Simulation summary

When the (103) surface of SrBi2Ta2O9 in I4/mmm (ending in half a plane of SrO2 over TaO3, from the bulk band edges) is calculated with DFT (r2SCAN), the ionization potential (IP) is 5.76 eV. When the (210) surface plane of orthorhombic CoVSi in Pnma (top layer Si, then V, from the bulk band edges) is calculated with DFT (r2SCAN), the ionization potential (IP) is 4.87 eV. When the (11-1) surface of MnO(SO4) in C2/c (ending in O over Mn, from the bulk band edges) is calculated with r2SCAN+U, the ionization potential (IP) is 7.26 eV. We ran hybrid DFT (HSE06) on the (11-20) surface plane of rhombohedral LaBa2SbO6 in R-3 (top layer half a plane of O, then O, from the bulk band edges) and found that its ionization potential (IP) is 6.69 eV. We ran r2SCAN+rVV10 on the (001) surface plane of orthorhombic Ba5P4 in Cmce (top layer 2 Ba, then P, from the bulk band edges) and found that its ionization potential (IP) is 2.01 eV. We ran r2SCAN+rVV10 on the (11-1) surface plane of monoclinic AsS2 in P21 (top layer S, then AsS, from the bulk band edges) and found that its ionization potential (IP) is 5.67 eV. When the (10-2) surface plane of triclinic In2O5P in P-1 (top layer O, then O and O, from the bulk band edges) is calculated with hybrid DFT (HSE06), the ionization potential (IP) is 7.05 eV. When the (100) surface plane of monoclinic Mo3Bi10O24 in C2 (top layer O, then Bi and O, from the bulk band edges) is calculated with hybrid DFT (HSE06), the ionization potential (IP) is 6.99 eV. When the (130) surface plane of monoclinic SnSrGeO5 in C2/c (top layer 2 O, then O, from the bulk band edges) is calculated with DFT (r2SCAN), the ionization potential (IP) is 7.43 eV. We ran r2SCAN+U on the (0001) surface plane of trigonal Cr2Al4O9 in P-3c1 (top layer Al, then 3 O, from the bulk band edges) and found that its ionization potential (IP) is 5.99 eV. We ran DFT (r2SCAN) on the (110) surface plane of half-Heusler ZnLiN (top layer ZnLiN, then ZnLiN, from the bulk band edges) and found that its ionization potential (IP) is 3.83 eV. When the (001) surface plane of monoclinic C9H10AgNO3 in P21 (top layer 2 H, then O, from the bulk band edges) is calculated with r2SCAN+rVV10, the ionization potential (IP) is 5.23 eV.